Computed values

We ran r2SCAN on DyAl3 (Pm-3m) (remark: the crystal is unstable) and found that its energy liberated by reaction with solid Al is 0.00 eV per Al atom. When Y2Fe2C3 (C2/m) is calculated with r2SCAN (remark: the crystal is unstable), the energy liberated by reaction with solid Al is 2.63 eV per Al atom. When hexagonal intermetallic Ti3Al (P6_3/mmc) is calculated with r2SCAN, the energy liberated by reaction with solid Al is 0.74 eV per Al atom and the relative mass increase Δm/m_0 for the first Al uptake step is 31.6 %. We ran r2SCAN on tetragonal VSbO4 (I4_1md) and found that its energy liberated by reaction with solid Al is 5.27 eV per Al atom and its relative mass increase Δm/m_0 for the first Al uptake step is 3.8 %. When monoclinic yttrium zirconium nitride (Y2ZrN3) (C2/m) is calculated with r2SCAN, the energy liberated by reaction with solid Al is 0.39 eV per Al atom and the relative mass increase Δm/m_0 for the first Al uptake step is 15.6 %. We ran r2SCAN on monoclinic yttrium iron carbide (Y2FeC2) (C2/m) (remark: the crystal is unstable) and found that its energy liberated by reaction with solid Al is 1.58 eV per Al atom. We ran r2SCAN on tetragonal intermetallic ZrNi2Al5 (I4/mmm) and found that its energy liberated by reaction with solid Al is 0.31 eV per Al atom and its relative mass increase Δm/m_0 for the first Al uptake step is 7.9 %. We ran r2SCAN on tetragonal Zr3SiO8 (I-42m) (remark: the crystal is unstable) and found that its energy liberated by reaction with solid Al is 1.52 eV per Al atom.